Calculated properties

rev-vdW-DF2 predicts that adsorbed CH₃CH₂O on the iridium (111) surface already bearing 1.9 methylcyclopentadienyl groups per square nanometer (A = 1.61 nm²) has a shortest bond from adsorbate O to surface Ir of 2.01 Å, a longest C-H bond length within the adsorbate of 1.12 Å, a C-C bond length within the adsorbate of 1.52 Å and a C-O bond length within the adsorbate of 1.41 Å.